Computed values

| Formula | Space group | Case | Method | Result |
|---|---|---|---|---|
| chalcopyrite CuGaTe2 | I-42d, no. 122 | +1% [110] uniaxial strain | DFT (PBEsol) | average electron effective mass 0.04 m0 |
| tetragonal Cd2OSe | P4/nmm, no. 129 | - | MS1 | atomic volume 19.3 Å³ per atom |
| Sc3RhRu2Ge3 | Amm2 | - | r2SCAN meta-GGA | near-Fermi-level density of states (DOS, window half-width ≈ 0.2 eV) 0.397 states/eV per atom |
| orthorhombic Pt2CuAl | Pmmm, no. 47 | - | RPA@r2SCAN | total-energy difference E − E_P4/mmm 3.92 meV/atom |
| tetragonal Sr4In3AuN4 | I4mm, no. 107 | (001)-plane biaxial strain: -1.5% | DFT (PBEsol) | atomic volume 19.1 Å³ per atom |
| orthorhombic MnCoZn4 | Immm, no. 71 | same cell size and shape as MnRuZn4 | HSE12 | near-Fermi-level density of states (DOS, window half-width ≈ 0.2 eV) 0.198 states/eV per atom; DOS spin polarization near EF -19.16 %; maximum local spin moment 4.307 μB |
| tetragonal Mo2Ni | I4/mcm, no. 140 | (001)-plane biaxial strain: +0.8% | r2SCAN meta-GGA | atomic volume 14.1 Å³ per atom |
| Fe2P-type Pd2Si | - | (11-20)-plane biaxial strain: -3% | r2SCAN+SOC | near-Fermi-level density of states (DOS, window half-width ≈ 0.2 eV) 0.192 states/eV per atom |
| orthorhombic PbCd2HgSe4 | Aem2, no. 39 | - | HSE06 hybrid DFT | E − E(I-42m ordering) 1.384 meV/atom |
| monoclinic Al2Se3S2 | Cm, no. 8 | same cell size and shape as Ga2Se3S2 | DFT (PBEsol) | average electron effective mass 0.61 m0 |
| FeRhPtNi | Pmmm | - | AM05 | atomic volume 12.7 Å³ per atom |
| C4Te6 | P21/c | at 4 GPa | rVV10 | minimum optical phonon frequency ω_min at the Γ point (imaginary modes negative) 32.52 cm^-1 |